Calculated properties

interstitially dissolved C at the Σ5 (210)[001] symmetric tilt GB of fcc Cu, 1 C per 0.14 nm² of GB, tension ⊥ GB, 0 K, fixed lateral cell, 30-site bicrystal, min. lateral size 3.6 Å, GB–GB distance 12 Å, ε = 0 at the clean bicrystal's length
functional: r²SCAN
remark: not fully relaxed
radius of the largest void, to the nearest nucleus (at 24% strain): 2.4 Å
largest lateral slip between neighbouring atoms (at 24% strain): 1.9 Å